First-principles data

According to DFT (r2SCAN), LiMgHf2B6 (space group P-3m1) has a density of 6.90 g/cc, an E_hull (compound itself excluded from the hull) of 17 meV per atom, a cohesive energy (E_coh) of 6.02 eV per atom and a density of states at the Fermi level of 0.06 per eV per atom.
According to DFT (r2SCAN), Ca3Sc7Pt9 (space group R3m) has a volume of 19.5 Å3/atom.
At the DFT (r2SCAN) level, Ni2ZnSi (space group P4/mmm) shows a calculated electronic band gap of 0.00 eV.
At the DFT (r2SCAN) level, Pb3BiIr4O14 (space group C2/m) shows a formation enthalpy of -1.07 eV per atom.
At the DFT (r2SCAN) level, Ni13Pt11 (space group P-3m1) shows a net magnetic moment μ of 0.59 μB per atom.
According to DFT (r2SCAN), EuZn15Ge16As24P8 (space group P1) (remark: the magnetic order is undecided) has a net magnetic moment μ of 0.11 μB per atom.
According to G₀W₀@r²SCAN, GaAsO4 (space group Cmcm) has a calculated electronic energy gap Eg in the G0W0 approximation of 4.95 eV.
At the r²SCAN+rVV10 level, Nb2BS2 (space group R-3m) shows a formation enthalpy of -1.03 eV per atom.